Calculated properties

Calculations on an isolated neutral Sc–Ga atom pair (lowest-lying state found, unrestricted orbitals) with scalar-relativistic MP2 (remark: unlike r2SCAN's) yield a net number of unpaired spins at a separation of 0.45 Å of 0.00 and a net number of unpaired spins at a separation of 1.8 Å of 0.00.

Calculations on an isolated neutral Ne–W atom pair (lowest-lying state found, unrestricted orbitals) with scalar-relativistic ωB97M-V (remark: unlike r2SCAN's) yield a net number of unpaired spins at a separation of 2 Å of 4, a net number of unpaired spins at a separation of 2.2 Å of 4 and a net number of unpaired spins at a separation of 2.4 Å of 4.

Calculations on an isolated neutral Ne–Y atom pair (lowest-lying state found, unrestricted orbitals) with scalar-relativistic r2SCAN yield a net number of unpaired spins at a separation of 0.2 Å of 1, a net number of unpaired spins at a separation of 0.25 Å of 1, a net number of unpaired spins at a separation of 0.3 Å of 1, a net number of unpaired spins at a separation of 0.35 Å of 1, a net number of unpaired spins at a separation of 0.4 Å of 1 and a net number of unpaired spins at a separation of 0.45 Å of 1.

Calculations on an isolated neutral Na–V atom pair (lowest-lying state found, unrestricted orbitals) with scalar-relativistic r2SCAN yield a net number of unpaired spins at a separation of 1 Å of 4, a net number of unpaired spins at a separation of 1.1 Å of 4, a net number of unpaired spins at a separation of 1.2 Å of 4, a net number of unpaired spins at a separation of 1.3 Å of 4, a net number of unpaired spins at a separation of 1.4 Å of 4 and a net number of unpaired spins at a separation of 1.5 Å of 4.

Calculations on an isolated neutral Ge–Tl atom pair (lowest-lying state found, unrestricted orbitals) with scalar-relativistic r2SCAN yield a net number of unpaired spins at a separation of 0.9 Å of 1, a net number of unpaired spins at a separation of 1 Å of 1, a net number of unpaired spins at a separation of 1.1 Å of 1, a net number of unpaired spins at a separation of 1.2 Å of 1, a net number of unpaired spins at a separation of 1.3 Å of 1 and a net number of unpaired spins at a separation of 1.4 Å of 1.

Calculations on an isolated neutral N–Rh atom pair (lowest-lying state found, unrestricted orbitals) with scalar-relativistic r2SCAN yield a net number of unpaired spins at a separation of 0.45 Å of 2, a net number of unpaired spins at a separation of 0.5 Å of 2, a net number of unpaired spins at a separation of 0.6 Å of 2, a net number of unpaired spins at a separation of 0.7 Å of 0.00, a net number of unpaired spins at a separation of 0.8 Å of 0.00 and a net number of unpaired spins at a separation of 0.9 Å of 0.00.

Calculations on an isolated pair of neutral Sr and Pd atoms (lowest electronic state found, spin-unrestricted) with scalar-relativistic r2SCAN yield a net number of unpaired spins at a separation of 0.8 Å of 0.00, a net number of unpaired spins at a separation of 0.9 Å of 0.00, a net number of unpaired spins at a separation of 1 Å of 0.00, a net number of unpaired spins at a separation of 1.1 Å of 0.00, a net number of unpaired spins at a separation of 1.2 Å of 0.00 and a net number of unpaired spins at a separation of 1.3 Å of 0.00.

With scalar-relativistic r2SCAN, we obtain for an isolated neutral Mg–Ni atom pair (lowest-lying state found, unrestricted orbitals) a net number of unpaired spins at a separation of 0.45 Å of 0.00, a net number of unpaired spins at a separation of 0.5 Å of 0.00, a net number of unpaired spins at a separation of 0.6 Å of 2, a net number of unpaired spins at a separation of 0.7 Å of 2, a net number of unpaired spins at a separation of 0.8 Å of 2 and a net number of unpaired spins at a separation of 0.9 Å of 2.

Calculations on an isolated neutral Ba–W atom pair (lowest-lying state found, unrestricted orbitals) with scalar-relativistic CCSD(T) (remark: unlike r2SCAN's) yield a net number of unpaired spins at a separation of 1.2 Å of 0.00, a net number of unpaired spins at a separation of 1.5 Å of 2, a net number of unpaired spins at a separation of 1.6 Å of 2 and a net number of unpaired spins at a separation of 1.8 Å of 2.

Calculations on an isolated neutral Na–Mn atom pair (lowest-lying state found, unrestricted orbitals) with scalar-relativistic r2SCAN (remark: spin-contaminated, so the true ground state's may differ) yield a net number of unpaired spins at a separation of 2.4 Å of 4.

With scalar-relativistic Hartree-Fock, we obtain for an isolated neutral Fe–Ni atom pair (lowest-lying state found, unrestricted orbitals) (remark: unlike r2SCAN's) a net number of unpaired spins at a separation of 1.8 Å of 6 and a net number of unpaired spins at a separation of 2 Å of 6.

Calculations on an isolated neutral Cl–Te atom pair (lowest-lying state found, unrestricted orbitals) with scalar-relativistic Hartree-Fock (remark: unlike r2SCAN's) yield a net number of unpaired spins at a separation of 0.45 Å of 3.

Calculations on an isolated neutral Co–Re atom pair (lowest-lying state found, unrestricted orbitals) with scalar-relativistic PBE0 (remark: unlike r2SCAN's) yield a net number of unpaired spins at a separation of 1.5 Å of 2 and a net number of unpaired spins at a separation of 1.8 Å of 6.

Calculations on an isolated neutral B–Tl atom pair (lowest-lying state found, unrestricted orbitals) with scalar-relativistic r2SCAN yield a net number of unpaired spins at a separation of 1.1 Å of 2, a net number of unpaired spins at a separation of 1.2 Å of 2, a net number of unpaired spins at a separation of 1.3 Å of 2, a net number of unpaired spins at a separation of 1.4 Å of 2, a net number of unpaired spins at a separation of 1.5 Å of 2 and a net number of unpaired spins at a separation of 1.6 Å of 2.

Calculations on an isolated neutral Sb–Xe atom pair (lowest-lying state found, unrestricted orbitals) with scalar-relativistic r2SCAN yield a net number of unpaired spins at a separation of 0.35 Å of 3, a net number of unpaired spins at a separation of 0.4 Å of 3, a net number of unpaired spins at a separation of 0.45 Å of 1, a net number of unpaired spins at a separation of 0.5 Å of 1, a net number of unpaired spins at a separation of 0.6 Å of 3 and a net number of unpaired spins at a separation of 0.7 Å of 1.

Calculations on an isolated pair of neutral Ge and Nb atoms (lowest electronic state found, spin-unrestricted) with scalar-relativistic Hartree-Fock (remark: unlike r2SCAN's) yield a net number of unpaired spins at a separation of 1.1 Å of 3.